compound, functional, remark, thermochemical threshold at 0 K [eV]
gas-phase dissociative ionization e⁻ + IrMe → Ir + CH3⁺ + 2 e⁻, ωB97M-V//ωB97X-D3(BJ), not checked against measurements, 12.58